formula	symmetry	case	theory	remark	¹⁷O Fermi contact term [MHz]	b(¹⁷O) in A∥ = a + 2b [MHz]
HfZrO4	Pc	Cu on Hf's site, polar orthorhombic phase, Hf and Zr in alternate (001) planes, charge -2, spin 1/2, about C1 symmetry, nucleus: O with 1 Hf at 2.11 Å, 2 Zr at 2.12 to 2.21 Å and 1 Cu at 2.19 Å, 2.19 Å from the atom with the most spin	r2SCAN on HSE06 geometries	in a test radical the isotropic part was over 25% off the all-electron value	-29.7	-10.3